Simulation summary

Na3Ag3Zn2NiO6 [P31m]; PBEsol; spin polarization ratio near the Fermi energy -45.99 %; highest spin magnetic moment among all atomic sites 1.661 μB
ordered BiSe$_{0.2}$S$_{0.8}$ [No. 71]; LDA; density of electronic states g(E) within roughly 0.2 eV on either side of the Fermi level 0.561 states/eV per atom
Nb$_3$Ga$_4$ [No. 71]; PBEsol; formation enthalpy -0.24 eV atom⁻¹
Hf$_2$Mn [No. 139]; vdW-DF-cx; Debye temperature derived from elastic moduli 225.8 K